compound & symmetry & case & theory & remark & vacancy–solute binding energy, positive for attraction [eV] \\
\hline
Mo$_2$N (molybdenum nitride) & No. 141 & W diffusion via vacancies, substitutional on the Mo site, paired with V_Mo & optB86b-vdW on r²SCAN geometries & not checked against measurements; the host's order may not be its lowest; the perfect host can distort, which makes this less sure; may not be converged with the cell's size & -0.24 \\
TiAlN$_2$ (titanium aluminum nitride) & No. 141 & Ag diffusion via vacancies, ordered-alloy cell, substitutional defect at N as a complex with a N monovacancy & RPBE on r²SCAN geometries & not checked against measurements & 0.97 \\
MoSi$_2$ (molybdenum silicide) & No. 139 & Ru diffusion via vacancies, substitutional on the Mo site, paired with V_Mo & optB86b-vdW on r²SCAN geometries & not checked against measurements; may not be converged with the cell's size & 0.22 \\
Zr & P63/mmc & Co migration by the vacancy mechanism, on Zr's site, paired with a vacancy of Zr & optB86b-vdW on r²SCAN geometries & not checked against measurements & 0.18 \\
ZrN (zirconium nitride) & No. 225 & Ti diffusion via vacancies, substitutional on the Zr site, paired with V_Zr & RPBE on r²SCAN geometries & not checked against measurements & 0.09 \\
TaSi2 & P6222 & Ru migration by the vacancy mechanism, on Ta's site, paired with a vacancy of Ta & PBEsol on r²SCAN geometries & not checked against measurements & 0.30 \\
TiSi$_2$ (titanium silicide) & No. 70 & Hf diffusion via vacancies, on the Ti sublattice, in a pair with one Ti vacancy, cell setting with a < b < c & optB86b-vdW on r²SCAN geometries & not checked against measurements & 0.06 \\
NbN (niobium nitride) & No. 187 & Co diffusion via vacancies, substitutional on the Nb site, paired with V_Nb & RPBE on r²SCAN geometries & not checked against measurements & 0.75 \\
Al3Sc & Pm-3m & Ni migration by the vacancy mechanism, on Al's site, paired with a vacancy of Al & RPBE on r²SCAN geometries & not checked against measurements & -0.10 \\
CoSi$_2$ (cobalt silicide) & No. 225 & Ni diffusion via vacancies, substitutional on the Co site, paired with V_Co & optB86b-vdW on r²SCAN geometries & not checked against measurements & -0.01 \\
intermetallic RuAl & No. 221 & Mo diffusion via vacancies, substitutional on the Al site, paired with V_Al & PBEsol on r²SCAN geometries & not checked against measurements; the vacancy wasn't relaxed in its final electronic state & -0.01 \\
TiN (titanium nitride) & No. 225 & Li diffusion via vacancies, substitutional on the Ti site, paired with V_Ti & RPBE on r²SCAN geometries & not checked against measurements & -0.05 \\
intermetallic NiAl & No. 221 & Si diffusion via vacancies, substitutional on the Al site, paired with V_Al & PBEsol on r²SCAN geometries & not checked against measurements & 0.10 \\
HfN (hafnium nitride) & No. 225 & Ta diffusion via vacancies, substitutional on the Hf site, paired with V_Hf & RPBE on r²SCAN geometries & not checked against measurements & 0.09 \\
TaN (tantalum nitride) & No. 187 & Ni diffusion via vacancies, substitutional on the Ta site, paired with V_Ta & DFT (r2SCAN) & not checked against measurements & 0.57 \\
Ta2C & P-3m1 & Cu migration by the vacancy mechanism, on Ta's site, paired with a vacancy of Ta & RPBE on r²SCAN geometries & not checked against measurements & 0.89 \\